Computed values

SrSc2HfO6 (space group P-3m1) was studied in PET-OMAD-S (machine-learned potential) (remark: without LO-TO splitting), where its highest phonon wavenumber at q = 0 (without LO–TO splitting) equals 804 cm⁻¹.
ordered MgS0.5Se0.5 (space group P-4m2, No. 115) (+1.5% biaxial strain in the (100) plane, other dimensions held) was studied in rSCAN, where its strain-induced change in total energy equals 4.070 meV/atom and its ⟨σ∥⟩ (tension positive) equals 1.755 GPa.